Simulation summary

shandite-type Rh₃Pb₂S₂
functional: r²SCAN
root-mean-square Fermi velocity: 3.34 10⁵ m/s
ratio of the middle to the lowest plasma frequency: 1.1

B1 C1 Nb4 S2 [P3̄m1]
functional: r²SCAN
root-mean-square Fermi velocity: 5.64 10⁵ m/s
ratio of the middle to the lowest plasma frequency: 1.5

MnNiSbAs [P3m1]
functional: r²SCAN
root-mean-square Fermi velocity: 4.82 10⁵ m/s

BaNiS2 [P4/nmm]
functional: r²SCAN
root-mean-square Fermi velocity: 2.46 10⁵ m/s
ratio of the middle to the lowest plasma frequency: 2.0

In1 N3 Ti4 [R3̄m]
functional: r²SCAN
root-mean-square Fermi velocity: 2.04 10⁵ m/s

Sc5 Sn3 [P6₃/mcm]
functional: r²SCAN
root-mean-square Fermi velocity: 1.94 10⁵ m/s

Ge2 Ni3 Y1 [P6/mmm]
functional: r²SCAN
root-mean-square Fermi velocity: 4.33 10⁵ m/s
ratio of the highest to the lowest plasma frequency: 1.60

Fe1 Ge1 Rh2 [I4/mmm]
functional: r²SCAN
root-mean-square Fermi velocity: 7.47 10⁵ m/s

La2Pd6B [P4/mmm]
functional: r²SCAN
root-mean-square Fermi velocity: 4.11 10⁵ m/s
ratio of the middle to the lowest plasma frequency: 2.0

Fe2 Pt1 Rh1 [I4/mmm]
functional: r²SCAN
root-mean-square Fermi velocity: 4.37 10⁵ m/s

TiGeSb [P4/nmm]
functional: r²SCAN
root-mean-square Fermi velocity: 5.38 10⁵ m/s
ratio of the highest to the lowest plasma frequency: 1.99

As1 In2 Y5 [Cmcm]
functional: r²SCAN
root-mean-square Fermi velocity: 1.83 10⁵ m/s

tetradymite-type Hf2PTe2 [R-3m]
functional: r²SCAN
root-mean-square Fermi velocity: 7.07 10⁵ m/s
mean plasma frequency within the layers in r2SCAN: 4.65 eV

In1 Th3 [Pm3̄m]
functional: r²SCAN
root-mean-square Fermi velocity: 4.70 10⁵ m/s

Bi1 Lu2 Ni2 [Cmmm]
functional: r²SCAN
root-mean-square Fermi velocity: 5.87 10⁵ m/s

Hf2NbSb [I-4]
functional: r²SCAN
root-mean-square Fermi velocity: 1.92 10⁵ m/s

Ca1 Hg1 Sn1 [P6₃mc]
functional: r²SCAN
root-mean-square Fermi velocity: 4.37 10⁵ m/s
ratio of the middle to the lowest plasma frequency: 1.6

La1 Na1 O6 W2 [Fm3̄m]
functional: r²SCAN
root-mean-square Fermi velocity: 5.99 10⁵ m/s

Cu1 Te2 Ti1 [P3m1]
functional: r²SCAN
root-mean-square Fermi velocity: 1.47 10⁵ m/s
ratio of the middle to the lowest plasma frequency: 1.7

Ni16 P6 Ru4 Ti3 [R3m]
functional: r²SCAN
root-mean-square Fermi velocity: 1.01 10⁵ m/s

C2 Cr1 La1 [Pnma]
functional: r²SCAN
root-mean-square Fermi velocity: 3.05 10⁵ m/s

Ni4B3 [C2/c]
functional: r²SCAN
root-mean-square Fermi velocity: 2.68 10⁵ m/s

Fe1 H2 Hf2 [I4/mmm]
functional: r²SCAN
root-mean-square Fermi velocity: 4.17 10⁵ m/s

As4 Cs1 Cu2 Ti2 [C222]
functional: r²SCAN
root-mean-square Fermi velocity: 1.92 10⁵ m/s
ratio of the middle to the lowest plasma frequency: 4.7

Ba1 Bi2 K1 O6 [Fm3̄m]
functional: r²SCAN
root-mean-square Fermi velocity: 11.46 10⁵ m/s

Re1 Sc3 Te2 Y3 [P6̄2m]
functional: r²SCAN
root-mean-square Fermi velocity: 2.17 10⁵ m/s
ratio of the highest to the lowest plasma frequency: 1.21

P1 Si1 Sn1 [P3̄m1]
functional: r²SCAN
root-mean-square Fermi velocity: 10.07 10⁵ m/s
difference between the highest and the lowest plasma frequency in r2SCAN: 3.59 eV

Mo1 Ta1 Te1 [P4/nmm]
functional: r²SCAN
root-mean-square Fermi velocity: 5.06 10⁵ m/s
mean plasma frequency within the layers in r2SCAN: 4.56 eV

Fe2 Mn1 Pd1 [Fm3̄m]
functional: r²SCAN
root-mean-square Fermi velocity: 4.55 10⁵ m/s
excess of the majority spin's squared plasma frequency over the minority's: 18.5 eV²

Nb1 Ni1 P2 [Pnma]
functional: r²SCAN
root-mean-square Fermi velocity: 3.65 10⁵ m/s

D019 Fe₃Sn
functional: r²SCAN
root-mean-square Fermi velocity: 5.07 10⁵ m/s
excess of the majority spin's squared plasma frequency over the minority's: 19.3 eV²

Be1 Pd7 [R3]
functional: r²SCAN
root-mean-square Fermi velocity: 1.41 10⁵ m/s